Calculated properties

nickel adatom on free-standing single-layer 1T-ZrS₂ was studied in hybrid DFT (HSE06) (remark: such sites, shapes and spins missed their lab check), where its height of nickel above the surface atomic plane of the 2D layer (charge state -2) equals 0.26 Å and its atomic charge of Ni by Bader partitioning, total charge -2 equals 0.11 e.